Computed values

formula	case	method	remark	¹⁷O NMR quadrupolar coupling parameter C_Q [MHz]	electric field gradient asymmetry parameter
a-InGaZnO4	O atom (bonded to 1 Ga and 2 Zn; 3.26 Å from the defect) at an O vacancy holding one H (charge +1; as H on metal; the missing O was bonded to 2 Ga and 2 Zn; nearest metals Zn at 1.7 Å, Ga at 1.7 Å, Ga at 2.3 Å, Zn at 2.6 Å and Zn at 3.6 Å)	r2SCAN meta-GGA	such values missed their lab check; a learned potential made the glass	5.45	0.26